Computed values

[GFN1-xTB (tight binding)] SnSi5Ge6 in Pm: mh* (harmonic average over directions) = 0.162 m_0, shear modulus (VRH average) = 35.33 GPa, VRH-averaged elastic modulus E = 91.45 GPa, VRH Poisson's ratio = 0.294, theoretical Vickers hardness (Hv, empirical model) = 5.334 GPa
[PW91] ordered Sn₀.₂Si₀.₈C in No. 156: computed Eg = 1.05 eV